At the transition-state theory on PBEsol with r2SCAN+rVV10's prefactor level, a single Ir adatom on the Ir_0.75In_0.25 surface alloy on Ir(111) (alloyed in the top layer only) (remark: not checked against measurements; the added element's arrangement is assumed) shows an adatom hop rate per path along the easy diffusion direction at 25 °C of 3.4e-06 s⁻¹, an adatom hop rate per path along the easy diffusion direction at 100 °C of 0.012 s⁻¹, an adatom hop rate per path along the easy diffusion direction at 250 °C of 120 s⁻¹ and an adatom hop rate per path along the easy diffusion direction at 400 °C of 21000 s⁻¹. According to transition-state theory on RPBE with r2SCAN+rVV10's prefactor, one adsorbed Mn atom on the bare (100) surface of TiN (remark: the same calculation in r2SCAN+rVV10 missed its lab check on barriers; the program warned about an electronic state) has an adatom hop rate per path along the easy diffusion direction at 25 °C of 3.4e+08 s⁻¹, an adatom hop rate per path along the easy diffusion direction at 100 °C of 1.8e+09 s⁻¹, an adatom hop rate per path along the easy diffusion direction at 250 °C of 1.3e+10 s⁻¹ and an adatom hop rate per path along the easy diffusion direction at 400 °C of 3.7e+10 s⁻¹. At the transition-state theory on PBEsol with r2SCAN+rVV10's prefactor level, a single Mo adatom on Mo(110) under 3% of biaxial tension (remark: not checked against measurements) shows an adatom hop rate per path along the easy diffusion direction at 25 °C of 76 s⁻¹, an adatom hop rate per path along the easy diffusion direction at 100 °C of 9200 s⁻¹, an adatom hop rate per path along the easy diffusion direction at 250 °C of 2.2e+06 s⁻¹ and an adatom hop rate per path along the easy diffusion direction at 400 °C of 4.6e+07 s⁻¹. At the transition-state theory on r2SCAN+rVV10 level, a single copper adatom on Cu(110) under a 1.5% biaxial tensile strain (remark: not checked against measurements) shows an adatom hop rate per path along the easy diffusion direction at 25 °C of 2.5e+07 s⁻¹, an adatom hop rate per path along the easy diffusion direction at 100 °C of 2.5e+08 s⁻¹, an adatom hop rate per path along the easy diffusion direction at 250 °C of 3.4e+09 s⁻¹ and an adatom hop rate per path along the easy diffusion direction at 400 °C of 1.5e+10 s⁻¹. At the transition-state theory on HSE06//r2SCAN+rVV10 level, a single Mo adatom on monolayer 1T-SnS2 (remark: the same calculation in r2SCAN+rVV10 missed its lab check on barriers; functionals disagree on its spin; the prefactor is assumed, and may be tenfold off) shows an adatom hop rate per path along the easy diffusion direction at 25 °C of 1.1e-18 s⁻¹, an adatom hop rate per path along the easy diffusion direction at 100 °C of 2e-12 s⁻¹, an adatom hop rate per path along the easy diffusion direction at 250 °C of 3.2e-05 s⁻¹ and an adatom hop rate per path along the easy diffusion direction at 400 °C of 0.33 s⁻¹. According to transition-state theory on PBEsol with r2SCAN+rVV10's prefactor, a single W adatom on the W_0.75Ta_0.25 surface alloy on W(110) (alloyed in the top layer only) (remark: not checked against measurements; the added element's arrangement is assumed) has an adatom hop rate per path along the easy diffusion direction at 25 °C of 4e-15 s⁻¹, an adatom hop rate per path along the easy diffusion direction at 100 °C of 9.4e-10 s⁻¹, an adatom hop rate per path along the easy diffusion direction at 250 °C of 0.0013 s⁻¹ and an adatom hop rate per path along the easy diffusion direction at 400 °C of 3.1 s⁻¹. According to transition-state theory on r2SCAN+rVV10, a single Ru adatom on Ru(0001) at an N coverage of 0.25 ML (remark: not checked against measurements; functionals disagree on its spin; the slab's magnetism may be an artefact; the added element's arrangement is assumed; the prefactor is assumed, and may be tenfold off) has an adatom hop rate per path along the easy diffusion direction at 25 °C of 2.9e+08 s⁻¹, an adatom hop rate per path along the easy diffusion direction at 100 °C of 2.7e+09 s⁻¹, an adatom hop rate per path along the easy diffusion direction at 250 °C of 3.7e+10 s⁻¹ and an adatom hop rate per path along the easy diffusion direction at 400 °C of 1.7e+11 s⁻¹. At the transition-state theory on rev-vdW-DF2 with r2SCAN+rVV10's prefactor level, a single Rh adatom on bare wurtzite ZnO(10-10) (remark: the same calculation in r2SCAN+rVV10 missed its lab check on barriers) shows an adatom hop rate per path along the easy diffusion direction at 25 °C of 2.4e+07 s⁻¹, an adatom hop rate per path along the easy diffusion direction at 100 °C of 2.3e+08 s⁻¹, an adatom hop rate per path along the easy diffusion direction at 250 °C of 3e+09 s⁻¹ and an adatom hop rate per path along the easy diffusion direction at 400 °C of 1.2e+10 s⁻¹.